DFT results

formula  space group  system  method  remark  result
triclinic Sc3Hf9Al22Ga2  P1  near configuration  HSE  -  density of states within about 0.4 eV of the Fermi level 0.274 states/eV per atom
monoclinic FePSe  P21/c  Te dopant on a P site (Te(P)), 1 out of 12  SOGGA  doubtful: it includes the strain energy of another functional's geometry  substitution energy 1.32 eV